We ran optB88-vdW//r²SCAN+rVV10 on the reaction [C4H10O3P]H* + Ru(EtCp)2 → [C4H10O3P]Ru(EtCp)* + EtCpH (Ru(EtCp)2 = bis(ethylcyclopentadienyl)ruthenium) at a full inhibitor layer of butylphosphonic acid (bound by BuPO3H2 + OH* → PC4H10O3* + H2O; 4.5 per nm²) on hydroxylated m-ZrO$_{2}$($\bar{1}$11) surface (4.5 bridging OH/nm²) (1.33 nm² cell) (remark: not checked against measurements; the reference layer relaxed to a lower form) and found that its energy of the transition state with respect to the separated reactants is 2.03 eV, its E$_{a}$ from the adsorbed state is 3.12 eV, its adsorbed-product state energy with respect to the isolated reactants is 1.06 eV and its reaction energy between isolated reactants and isolated products is 2.33 eV.

When the complex formed by a Si-on-Ga substitution and a N-on-O substitution in InGaZnO$_{4}$ in P2/m (Ga and Zn ordered in rows, charge +2, on the O site with 2 Ga at 1.90 Å and 2 Zn at 1.99 to 2.34 Å) is calculated with r2SCAN (remark: such values missed their lab check), the initial-state O 1s core-level shift ΔE$_{B}$ with respect to the perfect crystal for the atom at 1.5 Å from the defect centre is 1.85 eV, the initial-state O 1s core-level shift ΔE$_{B}$ with respect to the perfect crystal for the atom at 2.1 Å from the defect centre is 1.67 eV, the initial-state O 1s core-level binding-energy shift relative to the perfect crystal (single atom 2.2 Å from the defect center, lower value of the 2 inequivalent sites at that distance) is 0.79 eV, the initial-state chemical shift of the oxygen 1s binding energy, referenced to the perfect lattice, for the atom with the higher value of 2 distinct kinds lying 2.2 Å from the centre of the defect is 0.98 eV, the initial-state O 1s core-level shift ΔE$_{B}$ with respect to the perfect crystal for the atom at 3.2 Å from the defect centre is 0.81 eV and the initial-state O 1s core-level shift ΔE$_{B}$ with respect to the perfect crystal for the atom at 3.4 Å from the defect centre is 0.43 eV.

When the reaction CH3NCH2* → CH3NCH* + H* on Al-terminated Al3Ti(110) is calculated with r²SCAN+rVV10//rev-vdW-DF2 (remark: the same calculation in rev-vdW-DF2 missed its lab check), the activation energy from the adsorbed reactant is 0.53 eV and the transition-state energy relative to the gas-phase reactant is -0.89 eV.

We ran r²SCAN on HSE06 geometries on the complex formed by a C-on-Si substitution and an Al-on-Si substitution in β-Si$_{3}$N$_{4}$ (charge 0, spin 1/2, about C1 symmetry, nucleus: Si with 4 N at 1.72 to 1.74 Å, 1.72 Å from the atom with the most spin, the higher in isotropic coupling's size of 2 such) (remark: the isotropic part lacks core polarization) and found that its isotropic hyperfine interaction with the ²⁹Si nucleus is 31.2 MHz and its A$_{dip}$(²⁹Si) (A∥ = A$_{iso}$ + 2A_dip) is 0.53 MHz.

When anatase-type TiO$_{2}$ containing 1 oxygen vacancy and 2 Ti-site Bi for every 8 formula units (lowest arrangement found, stress-free, space group P-1) is calculated with r²SCAN+rVV10 (remark: not checked against measurements; the anatase cell is probably only metastable), the average bond length d$_{av}$ of Bi is 2.232 Å, the Bi-site ECoN is 4.7, the average bond length d$_{av}$ of Ti is 1.924 Å and the Ti-site ECoN is 5.4.

We ran ωB97X-D3(BJ) on gaseous IBr⁺ (doublet, cation of: iodine monobromide) and found that its Hirshfeld charge of the iodine atom is 0.67 e, its Hirshfeld charge of the bromine atom is 0.33 e, its Hirshfeld ρ$_{s}$(I) is 0.67 and its Hirshfeld ρ$_{s}$(Br) is 0.33.

We ran rev-vdW-DF2 on the H-elimination step cyclo[C(O)CH$_{2}$CHCHCHCH$_{2}$CH$_{2}$CH]* → cyclo[C(O)CH$_{2}$CHCHCHCHCH$_{2}$CH]* + H* on an Cu(111) slab (remark: this method missed its lab check) and found that its activation energy from the adsorbed reactant is 0.78 eV.

When single Cu atom on free-standing monolayer 1H-MoS$_{2}$ with a single Mo vacancy is calculated with rev-vdW-DF2 on r²SCAN+rVV10 geometries (remark: not checked against measurements; the saddle is unconfirmed; leaving the opening costs more), the through-sheet diffusion barrier from where the atom lands is 0.02 eV.

When gaseous B(SiH3)2 (name: bis(silyl)boron) is calculated with ωB97M-V without VV10//ωB97X-D3(BJ) (remark: not checked against measurements), the mean static electronic polarisability is 11.7 Å3.

We ran RPBE//rev-vdW-DF2 on HfI$_{3}$ in P6$_{3}$/mcm (remark: not checked against measurements; has imaginary modes) and found that its Gibbs free energy of formation at 200 °C from solid Hf and I2 gas at 1 bar (harmonic approximation) is -0.563 eV per atom, its Gibbs free energy of formation at 300 °C from solid Hf and I2 gas at 1 bar (harmonic approximation) is -0.505 eV per atom and its Gibbs free energy of formation at 400 °C from solid Hf and I2 gas at 1 bar (harmonic approximation) is -0.448 eV per atom.

When the reaction acac* + O* → CH3C(O)CC(CH3)O* + OH* on Mo(110) (acac: acetylacetonate) is calculated with harmonic transition-state theory on r²SCAN+rVV10//rev-vdW-DF2 (remark: the same calculation in rev-vdW-DF2 missed its lab check on barriers), the 200 °C forward rate constant per site at unit coverages, log10(k/s⁻¹) is -2.0, the 300 °C forward rate constant per site at unit coverages, log10(k/s⁻¹) is 0.7, the 400 °C forward rate constant per site at unit coverages, log10(k/s⁻¹) is 2.5 and the log10 of the reverse reaction rate per site in s⁻¹ at unit coverages and 300 °C is 5.4.

We ran RPBE//r²SCAN+rVV10 on the reaction RuO4 → RuO3* + O* (dissociative adsorption) on bare TiN(100) surface (1.16 nm² cell) (remark: not checked against measurements; other bonds change too) and found that its reaction energy relative to the separated reactants is -5.34 eV.

When the hydrolysis of the Si–Cl bond in SiH(SiH$_{3}$)$_{2}$–Cl (a cluster model of halogen-etched silicon) in aqueous solution (3 further explicit waters, in pure water, associative path) is calculated with B3LYP-D4/C-PCM (remark: this method missed its lab check; rough, as its top isn't a saddle), the rise in G at 25 °C evaluated between the same two points as the ωB97M-V barrier is 33.3 kJ mol⁻¹.

When the reaction [C5H7O2]* + Ru(C6H6)(chd) → [C5H7O2]Ru(C6H6)* + chd (Ru(C6H6)(chd) = (benzene)(1,3-cyclohexadiene)ruthenium) at a full inhibitor layer of acetylacetone (enol) (bound by Hacac → C5H7O2* + ½ H2; 2.5 per nm²) on Ru (0001), bare (1.57 nm² cell) is calculated with rev-vdW-DF2//r²SCAN+rVV10 (remark: not checked against measurements; from a constrained structure, not a true saddle), the energy of the transition state with respect to the separated reactants is 2.40 eV and the E$_{a}$ from the adsorbed state is 3.16 eV.

When Hf-doped SrTiO$_{3}$ perovskite (1 Hf replacing Ti per 4 f.u.) ((001) film clamped to the lattice of SrRuO3, space group P4) is calculated with r²SCAN+rVV10 (remark: not checked against measurements; functionals give different space groups; for one orientation of the dopants), the normalized projection of the VBM onto O atoms is 0.97 and the Ti character of the CBM is 0.96.

We ran TASK on r²SCAN+rVV10 geometries on an orthorhombic (Pca2_1) HfO$_{2}$(001) ferroelectric capacitor with Pt(111) electrodes at zero bias (8 cation planes thick, fcc Pt strained to fit the film, abrupt single-domain model, polarization counted from cubic fluorite) (remark: the same calculation in r2SCAN+rVV10 missed its lab check; the electrode is strained by up to 6.2%; an electrode reconstructed; includes any change in the interface's bonding) and found that its ferroelectric modulation of the electron barrier height (polarisation away from minus towards the electrode) is -0.27 eV.

When a Co interstitial defect in GeAsSe in Pnna is calculated with r²SCAN+rVV10 with HSE06 band edges (remark: a lower state may be missing; less sure for a partly filled d or f shell; a charge may not be stable), the (+/0) thermodynamic transition level above the valence band edge is 1.62 eV, the (+/0) thermodynamic transition level below the conduction band edge is 0.65 eV, the (0/−) thermodynamic transition level above the valence band edge is 1.76 eV and the (0/−) thermodynamic transition level below the conduction band edge is 0.51 eV.

We ran transition-state theory on optB88-vdW//r²SCAN+rVV10 on the reaction O-[C3H9Si]* + Hf(MeCp)2Me2 → O-Hf(MeCp)2Me* + [C3H9Si]Me (Hf(MeCp)2Me2 = dimethylbis(methylcyclopentadienyl)hafnium) at a full inhibitor layer of (dimethylamino)trimethylsilane (bound by SiMe3(NMe2) + H* → SiC3H9* + C2H7N; 2.8 per nm²), less one molecule per cell, on amorphous SiO$_{2}$ with 4.1 OH/nm² (1.45 nm² cell, gas at 10 Pa) (remark: not checked against measurements; a higher saddle may lie on the way; from a constrained structure, not a true saddle; one patch of a glass that a learned potential made; the slab has a lower form; with estimated vibrations) and found that its log10(net TOF / s⁻¹) at 150 °C, without competing reactions is -31.4, its log10(net TOF / s⁻¹) at 250 °C, without competing reactions is -25.8 and its log10(net TOF / s⁻¹) at 350 °C, without competing reactions is -22.0.

We ran ωB97X-D3(BJ) on the transition state of the gas-phase oxidative addition Mo(CO)5 + CH4 → MoH(CH3)(CO)5 (singlet path) and found that its unsigned imaginary frequency ν$_{i}$ is 550 cm⁻¹, its r(C–H) for the extra bond linking the two reactants is 1.91 Å, its C-H MBO (additional reactant–reactant bond) is 0.13 and its Hirshfeld charge of the first reactant fragment is 0.13 e.

When aqueous [Co(H2PO4)2(H2O)4] (octahedral, quartet, ligand bound by 2 phosphoryl O, protonated at phosphoryl O ×4; ligand, in any protonation state: phosphate) is calculated with ωB97M-V/SMD//B3LYP-D4 with no outer waters, the partial charge on Co from IAO population analysis is 1.42 e, the mean q$_{IAO}$ per H$_{2}$PO$_{4}$ ligand is -0.82 e, the average intrinsic atomic orbital (IAO) charge per coordinated water molecule is 0.06 e, the IAO charge on the most positive H is 0.439 e and the Co spin population is 2.80.

When Ti(CH3)Cp adsorbed on Si-terminated TiSi(210) (axes b < c < a) is calculated with rev-vdW-DF2, the minimum bond length from adsorbed-species titanium to surface silicon is 2.45 Å, the shortest adsorbate-surface Ti-Ti bond length is 2.88 Å, the minimum bond length from adsorbed-species carbon to surface titanium is 2.35 Å, the minimum bond length from adsorbed-species hydrogen to surface titanium is 2.08 Å, the r$_{max}$(Ti–C), adsorbate-internal bonds is 2.40 Å and the maximum C-C bond length within the adsorbate is 1.43 Å.

When the gas-phase dissociation Ir(thd)(CO) → Ir(thd) + CO (thd: 2,2,6,6-tetramethyl-3,5-heptanedionato) is calculated with PBE0-D3(BJ)//ωB97X-D3(BJ) (remark: not checked against measurements), the bond dissociation energy at 0 K is 3.27 eV.

We ran PBEsol on the polar Pca2₁ phase of HfO$_{2}$ with 6.25 cat.% Si ((001) film at -1% biaxial strain, one quasi-random Hf30Si2O64 cell, lowest unconstrained path found for polarization reversal in 32 formula units) (remark: not checked against measurements; the path passes a structure below both polar states) and found that its energy barrier to polarisation reversal, ΔE$_{b}$ is 15.8 meV per formula unit.

We ran B2GP-PLYP-D3(BJ)//ωB97X-D3(BJ) on the gas-phase dissociative electron attachment e⁻ + RhCp(CNMe) → Rh(CNMe) + Cp⁻ (CNMe: methyl isocyanide) (remark: not checked against measurements; a ground state's spin is unsure) and found that its thermodynamic energy threshold E$_{thr}$ at 0 K is 1.11 eV.